Crystal & Space group & System & Functional & Remark & Result \\
\hline
α-quartz silicon(IV) oxide & P3$_{2}$21 & As-C pair (As$_{\mathrm{Si}}$–C$_{\mathrm{O}}$), charge 0, spin 1/2, about C1 symmetry, nucleus: Si with 3 O at 1.60 to 1.63 Å and 1 C at 1.85 Å, 1.85 Å from the atom with the most spin & PBEsol on HSE06 geometries & - & net spin on the atom (in its Voronoi cell) 0.029 electrons \\
gas-phase dissociative ionization e⁻ + Rh(EtCp)(C2H4) → Rh(EtCp) + C2H4⁺ + 2 e⁻ & - & - & ωB97M-V//ωB97X-D3(BJ) & not checked against measurements & thermochemical threshold energy at 0 K 12.00 eV \\
H-transfer step from adsorbed SiHF$_{3}$ to the Ir(111) surface, SiHF$_{3}$* → SiF$_{3}$* + H* & - & - & harmonic transition-state theory on optB88-vdW//rev-vdW-DF2 & the same calculation in rev-vdW-DF2 missed its lab check on barriers; the path may rise further; it probably has a faster way to split; only an estimate, as no saddle converged & log10 of the forward rate constant in s⁻¹ (200 °C) 12.1; log10 of the forward rate constant in s⁻¹ (300 °C) 12.1; log10 of the forward rate constant in s⁻¹ (400 °C) 12.2; log10 of the backward rate constant in s⁻¹ (300 °C, per site at unit coverages) 0.3; log10 of the reaction probability per collision from the gas (300 °C) -0.7 \\
titanium trialuminide & I4/mmm & Ga diffusion by exchange with a vacancy, on Al's site, paired with a vacancy of Al & PBEsol on r2SCAN geometries & not checked against measurements; an upper bound; activation energies built on it missed their lab check & migration barrier (within the (001) plane) 0.82 eV; upper bound on the migration barrier (in all three dimensions) 1.18 eV; top of the highest hop in which the guest moves (above the lowest guest-vacancy pair) 0.72 eV \\
amorphous phase of In-Ga-Zn-O with 1:3:2 cation stoichiometry & - & Ga atom (neighbours O at 1.86, 1.89, 1.95 and 2.11 Å; H at 1.70 Å; nearest metal Zn at 2.87 Å; 1.7 Å from the defect) at an O vacancy holding one H (charge -1; as H on metal; the missing O was bonded to 3 Ga and 1 Zn; nearest metals Ga at 2.0 Å, Ga at 2.2 Å, Ga at 2.4 Å, Zn at 2.4 Å and Ga at 3.0 Å) & r2SCAN ΔSCF & not checked against measurements; a learned potential made the glass; it may ionize in a larger cell; metals trap two of the electrons, and in HSE06 such forms are almost never as stable as charge +1; includes a lasting rearrangement of the glass; without the cell's charged background, about 0.2 eV higher per unit of positive charge & core-level Ga 2p binding-energy shift (relative to its element's mean in the defect-free film) -0.09 eV \\
clean Si-Co-Si trilayer-terminated CoSi$_{2}$(111) & - & surface Si atom (bonded to 3 Co and 2 Si, and to N of the adsorbate; level with the adsorbate-free surface's top heavy atom; one of 2 alike) beside intact adsorbed SiH2(NMe2)2, coverage 0.91 per nm² & r2SCAN ΔSCF on r2SCAN+rVV10 geometries & its lab check passed, but had no case like this; partly dissociated, with a bond stretched by over 18% & core-level Si 2p3/2 binding energy (from the Fermi level, calibrated to one measured line) 99.46 eV; core-level Si 2p3/2 binding-energy shift (relative to the substrate's own line) 0.07 eV; initial-state part of the Si 2p3/2 shift (relative to the substrate's own line) 0.03 eV; final-state (screening) part of the Si 2p3/2 shift (relative to the substrate's own line) 0.04 eV \\
isolated Ga atom on a suspended pristine 1H-MoSe$_{2}$ monolayer & - & - & RPBE on r2SCAN+rVV10 geometries & the same calculation in r2SCAN+rVV10 missed its lab check & binding energy (at its deepest site, against the free atom, positive if bound) 0.58 eV; energy relative to the free atom (at the transition state for passing through) 2.95 eV \\
reaction AlCpI2* → AlI2* + (Cp)* on Al/Ir-terminated IrAl(110) & - & - & RPBE//rev-vdW-DF2 & further bonds break past the saddle & activation barrier from the adsorbed reactant 0.71 eV; energy of the transition state relative to the gas-phase reactant -0.97 eV \\
the gas-phase dissociation Zn(O2CH) → Zn + O2CH & - & - & PBE0-D3(BJ)//ωB97X-D3(BJ) & not checked against measurements & bond dissociation energy at 0 K 2.09 eV \\
gas-phase dissociative ionization e⁻ + SiH3(OtBu) → SiH2(OtBu)⁺ + H + 2 e⁻ & - & - & r2SCAN-D4//ωB97X-D3(BJ) & not checked against measurements & thermochemical threshold energy at 0 K 10.49 eV \\
clean (111) facet of Cu & - & reaction PhSH → SPh* + H* (by S-H scission; PhSH = benzenethiol), 0.88 nm² cell, gas at 10 Pa & transition-state theory on optB88-vdW//r2SCAN+rVV10 & r2SCAN+rVV10 missed its lab check on sticking probabilities & Arrhenius activation energy of the reaction from the adsorbed state (250 °C) 0.48 eV; log10 of the rate constant of the reaction from the adsorbed state in s⁻¹ (250 °C) 8.3; log10 of the reverse rate constant in s⁻¹ (250 °C) 3.4; log10 of the reaction probability per collision (250 °C) -0.6 \\
wurtzite GaN & P63mc & Cr on Ga's site, charge +1, 2 unpaired electrons, no free-carrier scattering, 1e20 defects/cm³, averaged over directions & PBEsol (partly with r2SCAN force constants) + T-matrix and Boltzmann transport & the same calculation in r2SCAN missed its lab check on dopants that give free carriers; the defect's scattering is probably a little low; leaves out scattering by the defect's spin or reorientation; the change in the bonds probably reaches beyond the atoms calculated; from a small supercell, whose images affect the defect strongly & lattice thermal conductivity at 300 K (with only the defect's force-constant change) 186 W/(m K) \\